Task: estimate the DFT (r2SCAN) result for RbNa2LiH4 [Cmcm].
Answer: average partial charge on rubidium by Bader partitioning 0.76 e, average partial charge on sodium by Bader partitioning 0.83 e, average partial charge on lithium by Bader partitioning 0.86 e and average partial charge on hydrogen by Bader partitioning -0.82 e

Q: What does DFT (r2SCAN) give for NaSn(CO3)(PO4) [P2_1/m]?
A: The average partial charge on sodium by Bader partitioning is 0.91 e, the average partial charge on tin by Bader partitioning is 2.70 e, the average partial charge on carbon by Bader partitioning is 2.31 e, the average partial charge on phosphorus by Bader partitioning is 3.91 e and the average partial charge on oxygen by Bader partitioning is -1.40 e.